formula & space group & system & functional & remark & result \\
\hline
(0001) face of beta-Si$_{3}$N$_{4}$ bearing 6.0 fluorine atoms and 6.0 NH per square nanometer & - & etch step (*N)2(*NH)SiF + Cl(g) → (*N)2SiClF + *NH• (Cl• breaking the Si-N back bond (to *NH), from the Si side), lateral cell area of 1.50 nm² & RPBE//r2SCAN+rVV10 & r2SCAN+rVV10 missed its lab check on barriers; a higher saddle may lie on the way; a lower path may exist; any barrier to the etchant's arrival is left out; semilocal DFT tends to lower or remove radicals' barriers; the gas has taken charge in one state, which semilocal DFT tends to put too low; the saddle covers only a later part of the step; the saddle may be that of another motion & reaction barrier with respect to the adsorbed reactant 4.26 eV; largest cumulative energy rise between any state and a later one on the reaction pathway 4.26 eV \\
thermal HfSi ALD on Si-terminated HfSi(210) (b < c < a) using a HfI$_{4}$/SiH$_{2}$Cl$_{2}$ pulse sequence & - & doses: 10 Pa for 2 s then 100 Pa for 10 s, with 5 s purges & a mean-field microkinetic model on RPBE//rev-vdW-DF2 (worse than guessing on published processes) & this model missed its lab check; some by-products' volatility is assumed; no growth of HfSi; that may be false, as this functional puts deposition too far uphill & net GPC (Hf, 100 °C) 0.00 atoms/nm²; net GPC (Si, 100 °C) 0.00 atoms/nm²; net GPC (Hf, 200 °C) 0.00 atoms/nm²; net GPC (Si, 200 °C) 0.00 atoms/nm²; net GPC (Hf, 300 °C) 0.00 atoms/nm²; net GPC (Si, 300 °C) 0.00 atoms/nm² \\
monoclinic ZrO$_{2}$ & P2$_{1}$/c & gallium–vacancy defect pair (Ga$_{\mathrm{Zr}}$–v$_{\mathrm{O}}$), charge -2, spin 1/2, on the O site with 3 Zr at a mean 2.09 Å, about C1 symmetry, nucleus: Zr with 7 O at 2.09 to 2.27 Å, 3.36 Å from the atom with the most spin & PBEsol on HSE06 geometries & hardly checked against measurements for such a metal; much of the isotropic part may be the PAW potential's error; the isotropic part is numerically unsure by about 3 MHz; the orbital term is left out, and may be large; the isotropic part lacks core polarization & ⁹¹Zr Fermi contact term A$_{iso}$ 11.5 MHz \\
Ir(100) with adsorbed cyclo-C(O)CCCHCHCH & - & - & RPBE//rev-vdW-DF2 & the same calculation in rev-vdW-DF2 missed its lab check & energy of formation from H$_{2}$O(g), CH$_{4}$(g) and H$_{2}$(g) 8.49 eV \\
B3 AlAs & - & vacancy-assisted diffusion of substitutional gallium on aluminum sites, path: the lowest for long-range travel, charge -3 & r²SCAN & a rival form or path lies close; not checked against measurements & activation energy for migration under hydrostatic strain, volume change -1.5% 1.901 eV; activation energy for migration under hydrostatic strain, volume change +1.5% 1.901 eV; migration energy at -2% biaxial strain in the (001) plane for the most favorable orientation 1.720 eV; migration energy at +2% biaxial strain in the (001) plane for the most favorable orientation 1.765 eV; migration energy at -1% strain under uniaxial stress along [110], most favorable orientation 1.846 eV; migration energy at +1% strain under uniaxial stress along [110], most favorable orientation 1.871 eV \\
bare Co(0001) & - & C atom (in C2H6Al; bonded to 3 H and Al; C-Al 1.95 Å) of the adsorbed product of the step AlHMe2 → AlMe2* + H*, coverage 1.19 per nm² & RPBE ΔSCF on r2SCAN+rVV10 geometries & not checked against measurements; the product may have lower forms & core-level C 1s binding-energy shift (relative to C bonded to 3 H and Al in gaseous AlHMe2, after adding the adsorbate-free surface's work function) -1.57 eV \\
a-HfO$_{2}$ (6.7 OH/nm²) & - & N atom (bonded to H and 2 C, and to Hf of the surface) of intact adsorbed HNEt2, adsorbed at a surface density of 0.84 × 10¹⁴ per cm² & r2SCAN ΔSCF on r2SCAN+rVV10 geometries & its lab check passed, but had no case like this; one small patch, and a learned potential made the glass & N 1s BE (vs. E$_{vac}$ of the adsorbate-free surface, one-point calibration to experiment) 404.31 eV \\
α-cristobalite SiO$_{2}$(101) slab with single (Q3) silanols at a coverage of 4.9 nm⁻² & - & surface O atom (bonded to Si, and to Sb of the adsorbate; 0.4 Å below the adsorbate-free surface's top heavy atom) beside the adsorbed product of the step O-Sb(NMe2)2* + H2O → O-Sb(NMe2)(OH)* + HNMe2 (earlier: Sb(NMe2)3 binds at O-H and loses NMe2 as HNMe2), adsorbed at a surface density of 0.61 × 10¹⁴ per cm² & r2SCAN ΔSCF on r2SCAN+rVV10 geometries & its lab check passed, but had no case like this; the product may have lower forms; less sure, as electrons probably drifted into a level that the hole pulls down & O 1s BE (vs. E$_{vac}$ of the adsorbate-free surface, one-point calibration to experiment) 537.20 eV; O 1s core-level shift with respect to the substrate line -0.77 eV; final-state (screening) contribution to the O 1s binding energy shift from the substrate line -0.71 eV \\
amorphous In-Ga-Zn oxide (In:Ga:Zn = 2:1:3) & - & O atom (bonded to 4 In; 3.85 Å from the defect) at an O vacancy holding one H (charge +1; as H on metal; the missing O was bonded to 3 In and 1 Zn; nearest metals In at 2.0 Å, Zn at 2.3 Å, In at 2.4 Å, In at 2.5 Å and Zn at 2.8 Å) & r²SCAN & such values missed their lab check; a learned potential made the glass & ¹⁷O quadrupolar coupling constant C_Q -2.48 MHz; asymmetry parameter of the nuclear quadrupole interaction 0.35 \\
gaseous GeCl3 & - & name: trichlorogermyl radical & binary-encounter-Bethe (BEB) theory on G0W0 levels//ωB97X-D3(BJ) & this method missed its lab check & maximum total ionisation cross section by electron impact 13.4 Å² \\
shorted metal-ferroelectric-metal structure of Pca2_1 Hf$_{0.5}$Zr$_{0.5}$O$_{2}$(001) with Re(0001) as top and bottom electrodes & - & ordered alloy, 8 cation layers thick, Re (hcp) strained to the film's in-plane lattice, single-domain state, abrupt interfaces, polarization zero at cubic fluorite & self-consistent HSE06 on r2SCAN+rVV10 geometries & the same calculation in HSE06 missed its lab check; the electrode is strained by up to 5.5%; a hybrid is unreliable in the metal & φ$_{Bn}$ at the interface where P points from the electrode into the film 1.98 eV; electron Schottky barrier height with polarization pointing toward the interface 3.00 eV; hole Schottky barrier height with polarization pointing away from the interface 3.81 eV; hole SBH at the interface on the head side of the polarization vector 2.80 eV \\
TaSi$_{2}$ & P6$_{2}$22 & solute Fe atoms, chemical potentials bounded by the elemental phases or spontaneous vacancy formation, competing compounds not considered & RPBE on r2SCAN geometries & not checked against measurements & equilibrium interstitial diffusion activation energy Q in the Ta-rich limit, measured from its lowest-energy site 3.68 eV; equilibrium interstitial diffusion activation energy Q in the Si-rich limit, measured from its lowest-energy site 3.69 eV \\
bare, unpassivated (10-10) AlN & - & F atom (bonded to Al of the surface; the higher in binding energy of 2 such) of reacted hexafluorobutadiene (split into 3 × F (on Al) and C4F3 (on Al and N)), adsorbed at a surface density of 1.08 × 10¹⁴ per cm² & r2SCAN ΔSCF on r2SCAN+rVV10 geometries & its lab check passed, but had no case like this; other products may be lower & F 1s BE (vs. E$_{vac}$ of the adsorbate-free surface, one-point calibration to experiment) 689.24 eV \\
a-Ta$_{2}$O$_{5}$ (4.7 OH/nm²) & - & surface O atom (bonded to 2 Ta, and to Al of the adsorbate; 1.7 Å below the adsorbate-free surface's top heavy atom) beside the adsorbed product of the step O-H* + AlMe2(OiPr) → O-AlMe(OiPr)* + CH4, adsorbed at a surface density of 0.79 × 10¹⁴ per cm² & r2SCAN on r2SCAN+rVV10 geometries & one small patch, and a learned potential made the glass; the surface is metastable, as it has a lower form; the product may have lower forms & atoms-in-molecules (AIM) charge on O in the ground state -1.38 e; Bader charge of O with the core hole (hole charge included) -0.83 e \\
amorphous InGaO_x (In/Ga = 3/1) & - & O atom (bonded to 4 In; 3.23 Å from the defect) at an O vacancy with one H 3.2 Å away (charge -1; as H on metal; the missing O was bonded to 4 In; the metals nearest to the vacant site are In at 1.8 Å, In at 1.8 Å, In at 2.4 Å, In at 3.8 Å and In at 3.8 Å) & LAK on r2SCAN geometries & such values missed their lab check; a learned potential made the glass; metals trap two of the electrons, and in HSE06 such forms are almost never as stable as charge +1; the sign means little, as η is near 1 & ¹⁷O quadrupolar coupling constant C_Q -2.11 MHz \\
amorphous In-Ga oxide (In:Ga = 1:2) & - & Ga atom (neighbours O at 1.86, 1.93, 2.05 and 2.11 Å; H at 1.56 Å; nearest metal Ga at 3.02 Å; 1.56 Å from the defect) at an O vacancy holding one H (charge -1; as H on metal; the missing O was bonded to 1 In and 2 Ga; nearest metals Ga at 1.6 Å, In at 1.7 Å, Ga at 2.1 Å, Ga at 3.2 Å and Ga at 3.8 Å) & HSE06 ΔSCF on r2SCAN geometries & not checked against measurements; a learned potential made the glass; metals trap two of the electrons, and in HSE06 such forms are almost never as stable as charge +1; without the cell's charged background, about 0.2 eV higher per unit of positive charge & ΔE$_{B}$(Ga 2p) with respect to the pristine-film Ga average -0.52 eV \\